DFT results

DFT (r2SCAN) gives Tl$_2$HgGeSe$_4$ (I$\bar{4}$2m) a magnetization M of 0.0 μB/atom.

r²SCAN+U+rVV10 predicts that rhodochrosite (manganese(II) carbonate) has a magnetization M of 0.0 μB/atom.

DFT (r2SCAN) gives the Mg-Ta-Ni compound MgTa$_2$Ni$_9$ (R$\bar{3}$m) a magnetization M of 0.0 μB/atom.

DFT-PBE gives the Eu-Zn compound EuZn (Pm$\bar{3}$m) a magnetization M of 0.0 μB/atom.

DFT (r2SCAN) predicts that LiOsO2F2 (P2/c) has a magnetization M of 0.0 μB/atom.

DFT (r2SCAN) gives Ba$_2$Ti$_2$Ta$_3$O$_9$ (barium titanium tantalum oxide) (P4/mmm) (remark: the magnetic order is undecided) a magnetization M of 0.0 μB/atom.

vdW-DF3-opt2 gives LuBiSe$_3$ (lutetium bismuth selenide) (C2/m) a magnetization M of 0.0 μB/atom.

DFT (r2SCAN) predicts that TiNb2Ni4Pt3 (Cm) has a magnetization M of 0.0 μB/atom.

DFT-PBE gives U$_3$N$_2$Se$_2$ (R$\bar{3}$m) a magnetization M of 0.1 μB/atom.

DFT (r2SCAN) gives the Li-Hf-Al compound LiHf$_2$Al$_3$ (R$\bar{3}$m) a magnetization M of 0.0 μB/atom.

r²SCAN+rVV10 gives NaSnC$_6$ (sodium tin carbide) (P$\bar{1}$) a magnetization M of 0.0 μB/atom.

DFT (r2SCAN) gives the Hf-Fe-Pt compound Hf$_2$FePt (Fm$\bar{3}$m) (remark: the magnetic order is undecided) a magnetization M of 0.0 μB/atom.

hybrid DFT (HSE06) gives strontium metatantalate (Pnma) a magnetization M of 0.0 μB/atom.

r²SCAN+rVV10 gives NbOsSb (niobium osmium antimonide) (F$\bar{4}$3m) a magnetization M of 0.0 μB/atom.

r²SCAN+rVV10 gives half-Heusler copper manganese antimonide a magnetization M of 0.0 μB/atom.

DFT (r2SCAN) gives CuCo2O4 (I41/amd) a magnetization M of 0.0 μB/atom.

DFT-PBE predicts that NdAl3(BO3)4 (R32) (remark: 4f moments left out) has a magnetization M of 0.0 μB/atom.

DFT (r2SCAN) predicts that TaNb5Si4 (P4/m) has a magnetization M of 0.0 μB/atom.

DFT-PBE gives half-Heusler LuPtSb (F-43m) a magnetization M of 0.0 μB/atom.

r²SCAN+rVV10 gives tantalum oxytrifluoride (Immm) a magnetization M of 0.0 μB/atom.

DFT-PBE gives the Re-Ir compound ReIr$_3$ (P6$_3$/mmc) a magnetization M of 0.0 μB/atom.

DFT (r2SCAN) predicts that Ba$_2$CuReO$_6$ (barium copper rhenium oxide) (I4mm) has a magnetization M of 0.0 μB/atom.

DFT (r2SCAN) gives Lu2Fe2Ga2C (C2/m) a magnetization M of 0.0 μB/atom.

DFT-PBE gives beryllium diboride (R$\bar{3}$m) a magnetization M of 0.0 μB/atom.